First-principles data

According to vdW-DF-cx, Li2TlSe2 [I4/mmm] has an average volume per atom of 22.5 Å3/atom.
At the MACE-MPA-0 (machine-learned potential) level, LiInS [P4/mmm] shows an E$_{f}$ of -0.54 eV/atom.
According to LDA, Hg2SSe [Cm] (+1.6% biaxial strain in the (010) plane) has a strain energy of 3.210 meV atom⁻¹ and a ⟨σ$_{∥}$⟩ (tension positive) of 1.237 GPa.
At the PBE level, GeSiO$_{4}$ [Cc] (biaxially strained by -1.6% in the (001) plane) (remark: doubtful) shows a directionally averaged hole effective mass (harmonic mean) of 3.559 mₑ.
According to revPBE, LaZrSr$_{2}$O$_{6}$ [Fm$\bar{3}$m] (remark: doubtful: it includes the strain energy of another functional's geometry) has an E$_{f}$ of -2.75 eV/atom.
According to PBEsol, rock salt niobium carbide [Fm$\bar{3}$m] has an electronic density of states near the Fermi level (within about 0.2 eV) of 0.361 states/eV per atom and a mean Fermi velocity ⟨v$_{F}$⟩ of 8.190 10⁵ m/s.
According to PW91, SnSiO$_{4}$ [P2$_{1}$] (remark: doubtful: it includes the strain energy of another functional's geometry) has an E$_{f}$ of -2.03 eV/atom.
At the PBEsol level, Ga$_{7}$P$_{4}$As$_{3}$ [Cm] shows an E$_{f}$ of -0.36 eV/atom.
According to HSEsol, GeZrO$_{3}$ [Amm2] (lattice fixed to that of GeSnO$_{3}$) has a calculated E$_{g}$ of 3.48 eV.
At the PBEsol level, RbCuMnS2 [I-4m2] (-1% biaxial strain in the (100) plane) shows an electron effective mass m* of 0.84 mₑ.
At the PBE level, Ni21B6Ge2 [Fm-3m] shows an average volume per atom of 9.9 Å3/atom.
According to PBEsol, Al$_{2}$PAs [C2] (remark: doubtful: it includes the strain energy of another functional's geometry) has an E$_{f}$ of -0.50 eV/atom.